DFT results

Task: estimate the RPBE on rescaled r2SCAN geometries result for cleavage through a sheet of Mo on Ta sites in the (10-10) plane of TaN [P-6m2] (WC-type structure, 2.95 Mo per nm² or 1 per 4 primitive cells of the plane, neutral cell, cut between atomic planes 1.70 Å apart, with N outermost on one side and Ta on the other) (remark: not checked against measurements; may be of another magnetic state).
Answer: change in the rigid work of separation per Mo atom (from the pure crystal's) -1.07 eV, peak traction (in rigid separation, estimated at r2SCAN's peak opening) 51.1 GPa and relative change in the peak traction (from the pure crystal's, estimated at r2SCAN's peak opening) -7.7 %